First-principles data

[DFT-r2SCAN] AgCu2Pt [Ama2]: intrinsic resistivity at 300 K = 3.8 μΩ cm
[DFT-PBEsol] TaMo3CN [Imm2]: intrinsic resistivity at 300 K = 29.6 μΩ cm
[DFT-r2SCAN] WP2 [C2/m], +1.8% shear strain between [100] and [010]: intrinsic resistivity at 300 K = 50.2 μΩ cm
[DFT-r2SCAN] HfZrCSb [P-6m2]: intrinsic resistivity at 300 K = 26.6 μΩ cm
[DFT-PBEsol] HfTi2B6 [P6/mmm], lattice parameters set to HfZr2B6 values: intrinsic resistivity at 300 K = 9.5 μΩ cm
[DFT-PBEsol] WRuCu2 [Amm2]: intrinsic resistivity at 300 K = 44.2 μΩ cm
[DFT-PBEsol] ZrPdAg [I4mm]: intrinsic resistivity at 300 K = 17.8 μΩ cm
[DFT-PBEsol] Pt3IrSi2 [Cm] (remark: doubtful: it relaxed to a cell whose proportions differ from the given one's by over 8%): intrinsic resistivity at 300 K = 3.0 μΩ cm